Simulation summary

formula	space group	method	result
CrMnGaN	P3̄m1	DFT-r2SCAN	nearest neighbours (Cr–N) 2.03 Å; nearest neighbours (Mn–N) 2.03 Å; nearest neighbours (Mn–Ga) 2.66 Å
K2NpPuS4	P2/m	r2SCAN+rVV10	nearest neighbours (Np–S) 2.82 Å; nearest neighbours (Pu–S) 2.82 Å; nearest neighbours (K–S) 3.19 Å
CmPN₃	P2₁	DFT-r2SCAN	nearest neighbours (P–N) 1.61 Å; nearest neighbours (Cm–N) 2.20 Å
Nb₅W₄Rh	P4/mmm	DFT-r2SCAN	nearest neighbours (Nb–W) 2.76 Å; nearest neighbours (Nb–Rh) 2.79 Å
Ca2Rh5AlB2	P4/mbm	DFT-r2SCAN	nearest neighbours (Rh–B) 2.19 Å; nearest neighbours (Rh–Al) 2.66 Å; nearest neighbours (Ca–B) 2.72 Å
MnPd14Au	P4/mmm	DFT-r2SCAN	nearest neighbours (Pd–Pd) 2.74 Å; nearest neighbours (Mn–Pd) 2.76 Å; nearest neighbours (Pd–Au) 2.77 Å
Rb₂NaPuO₄	P2/m	DFT-r2SCAN	nearest neighbours (Pu–O) 1.97 Å; nearest neighbours (Na–O) 2.42 Å; nearest neighbours (Rb–O) 2.77 Å
Ba₆PS₂I₃	C2/m	r2SCAN+rVV10	nearest neighbours (Ba–P) 3.14 Å; nearest neighbours (Ba–S) 3.16 Å; nearest neighbours (Ba–I) 3.56 Å
RbAg₂Be₂F₇	R32	DFT-r2SCAN	nearest neighbours (Be–F) 1.53 Å; nearest neighbours (Ag–F) 2.46 Å; nearest neighbours (Rb–F) 2.77 Å
Ca₃In₁₂Ga	P4/mmm	DFT-r2SCAN	nearest neighbours (In–Ga) 3.22 Å; nearest neighbours (In–In) 3.22 Å; nearest neighbours (Ca–In) 3.29 Å
YMg₂Pd₄Sn	R3̄m	DFT-r2SCAN	nearest neighbours (Pd–Sn) 2.71 Å; nearest neighbours (Mg–Pd) 2.72 Å; nearest neighbours (Y–Pd) 2.88 Å
ordered GaSb₀.₅P₀.₅	P4̄m2	r2SCAN+rVV10	nearest neighbours (Ga–P) 2.41 Å; nearest neighbours (Ga–Sb) 2.59 Å